DFT results

r2SCAN with HSE06 band edges gives Ge on La's site in cubic La2O3 in Ia-3 (on the 8a site with 6 O neighbours at a mean 2.45 Å) (remark: this method missed its lab check on levels) a zero-phonon line (ZPL) for electron capture at q = 0 of 2.48 eV, a Franck–Condon shift for electron capture at charge 0 of 1.19 eV, a ⟨ħω⟩ (e⁻ capture, initial q = 0) of 59 meV, a lower limit of the Huang-Rhys parameter for electron capture at q = 0 of 20.3, a classical activation energy for non-radiative electron capture by a centre of charge 0 of 0.35 eV and an emission FWHM at 300 K for electron capture in charge state 0 of 0.69 eV. r2SCAN+rVV10//rev-vdW-DF2 predicts that the reaction Mo(CH2CHCH2)Cp(CO)2* + O* → Mo(CH2CHCH2)(CO)2* + cyclo[CH(O)CHCHCHCH]* on Mo(110) (remark: this method puts whole depositions too far uphill) has a ΔE_r (each adsorbed species calculated separately) of 1.07 eV. HSE06 on r2SCAN geometries predicts that an O atom (bonded to 3 In and 1 Zn; 3.64 Å from the defect) at interstitial H (charge -1; as a hydroxyl; nearest metals Zn at 2.3 Å, In at 2.6 Å, In at 2.7 Å, In at 2.8 Å and Ga at 2.9 Å) in InGaZnO4 in a low-density amorphous state at 4.75 g/cm³ (remark: such values missed their lab check; a learned potential made the glass; metals trap two of the electrons, and in HSE06 such forms are almost never as stable as charge +1; includes a lasting rearrangement of the glass; the sign means little, as η is near 1) has a ¹⁷O QCC (C_Q) of 1.90 MHz. DD-PBE0 on r2SCAN geometries predicts that an interstitial Ru in OSG (SiCOH) (a quarter of bridging linkages CH2) (charge state -1, E_F at midgap, averaged over the lowest-energy site of each cell) (remark: not checked against measurements; the glass is a bond-switching model) has a solution energy referenced to the isolated Ru atom of 0.94 eV. LAK + Boltzmann transport with a constant mean free path gives RbTe2O6 in #227 (DFT-r2SCAN optimised crystal structure) (remark: the same calculation in r2SCAN missed its lab check; its Fermi surface is small, so slight doping could change this greatly; the mean Hall coefficient's sign depends on the scattering that is assumed) a weak-field ordinary Hall coefficient at 295 K of 48.0 ×10⁻¹⁰ m³/C. HSE06 + Boltzmann transport with a constant mean free path predicts that NiPd2Te2 in #72 (r²SCAN geometry, c < a < b setting) (remark: not checked against measurements) has a transverse Lorentz-force magnetoresistance Δρ/ρ (mean over three axes, B × MFP = 100 T nm) of 4.5 %, a transverse Lorentz-force magnetoresistance Δρ/ρ (mean over three axes, B × MFP = 1000 T nm) of 79 %, a longitudinal orbital MR (three-axis average, field × mean free path = 100 T nm) of 1.9 % and a longitudinal orbital MR (three-axis average, field × mean free path = 1000 T nm) of 29 %. rev-vdW-DF2 predicts that Ni(cyclo[CCHCHCHCH])(CH2CHCH2) adsorbed on Ni-terminated δ-Ni2Si(100) (axes b < a < c) (remark: this method missed its lab check) has a formation energy w.r.t. Ni(s) + CH4(g) + H2(g) of 7.00 eV. r2SCAN + T-matrix and Boltzmann transport gives N on O's site in MgO in Fm-3m (charge +1, 2 unpaired electrons, no free-carrier scattering, 1e20 defects/cm³) (remark: this method missed its lab check on dopants that give free carriers; the defect's scattering is probably a little low; leaves out scattering by the defect's spin or reorientation) an average phonon-defect scattering rate at 2 THz of 2.3 ns⁻¹, an average phonon-defect scattering rate at 3 THz of 13 ns⁻¹, an average phonon-defect scattering rate at 4 THz of 41 ns⁻¹, an average phonon-defect scattering rate at 6 THz of 110 ns⁻¹, an average phonon-defect scattering rate at 8 THz of 120 ns⁻¹ and an average phonon-defect scattering rate at 12 THz of 130 ns⁻¹. r2SCAN+rVV10 predicts that one Ru adatom on pristine θ-TaN(0001) with Ta termination (remark: this method missed its lab check on metal adatoms; the program warned about an electronic state; the slab's magnetism may be an artefact) has an adatom adsorption energy E_ads (gas-phase atom as zero, negative if bound) of -6.984 eV. PBE0-D3(BJ) gives the gas-phase reaction Ga(NEtMe)3 + H2O → Ga(NEtMe)2(OH) + HNEtMe (remark: not checked against measurements; the saddle lies below the separated products; the reactants first form a complex; the barrier from the reactants' complex may be much higher) a ΔH‡ (298 K), one step, relative to separated reactants of -32.4 kJ/mol and an activation entropy ΔS‡ at 298 K and 1 bar, elementary step, referenced to the isolated reactants of -163 J/(mol K). optB88-vdW//r2SCAN+rVV10 predicts that the reaction O-[C3H9Si]* + Ru(EtCp)(dmpd) → O-Ru(EtCp)* + [C3H9Si]dmpd (Ru(EtCp)(dmpd) = (2,4-dimethylpentadienyl)(ethylcyclopentadienyl)ruthenium) at a full inhibitor layer of (dimethylamino)trimethylsilane (bound by SiMe3(NMe2) + H* → SiC3H9* + C2H7N; 2.8 per nm²), less one molecule per cell, on OH-terminated amorphous SiO2 (4.1 OH nm⁻²) (simulation cell cross-section 1.45 nm²) (remark: not checked against measurements; a higher saddle may lie on the way; from a constrained structure, not a true saddle; one patch of a glass that a learned potential made; the slab has a lower form) has a TS energy relative to separated reactants of 1.84 eV and a barrier height measured from the adsorbed state of 2.88 eV. r2SCAN+rVV10 predicts that the reaction As2(g) → As2* (adsorption of a growth species) on clean Si(001)-(2×1) with its surface layer replaced by Ge (periodic surface cell, 2.36 nm²) (remark: not checked against measurements) has a reaction energy for adsorption (negative if exothermic) of -3.03 eV. r²SCAN predicts that oxygen vacancy (V_O) in amorphous indium gallium zinc oxide with In:Ga:Zn = 10:1:1 (mean over sites, Fermi level at the conduction band minimum, against ½O2) (remark: a learned potential made the glass; not checked against measurements; some of its traps are shallow in r2SCAN, and may ionise in a larger cell) has an E^f (q = 0) of 3.45 eV. optB88-vdW//rev-vdW-DF2 predicts that transfer of one H atom from adsorbed cyclo[CH2CH2CH2CH2CHCH] to the surface, giving cyclo[CH2CH2CH2CHCHCH]*, on the aluminum-terminated (100) facet of RuAl (remark: the same calculation in rev-vdW-DF2 missed its lab check) has a barrier height from the adsorbed reactant to the transition state of 0.77 eV and an energy of the activated complex relative to the reactant in the gas phase of -0.19 eV. harmonic transition-state theory on RPBE//rev-vdW-DF2 gives the loss of one I atom from adsorbed AlBr2I to the Al/Sc-terminated Al3Sc(111) surface, leaving AlBr2* and I* (remark: the saddle has no imaginary mode on a rigid slab) a 200 °C forward rate constant, log10(k/s⁻¹) of 11.0, a 300 °C forward rate constant, log10(k/s⁻¹) of 11.3, a 400 °C forward rate constant, log10(k/s⁻¹) of 11.4, a log10(k_rev/s⁻¹) at 300 °C, per site at unit coverages of 9.5 and a log10 γ at 300 °C, γ = reaction probability per gas-surface collision of 0.0. RPBE on rescaled rev-vdW-DF2 geometries gives substitutional Mo at a lattice site 1.9 Å below the ferromagnetic Co(0001) surface (remark: the same calculation in rev-vdW-DF2 missed its lab check on pure metals) an E_sub (Mo from Mo(s), Co to FM Co(s)) of 0.69 eV and a solute segregation energy (zero at the corresponding site 4.0 Å deep, negative where this site is more stable) of -0.02 eV.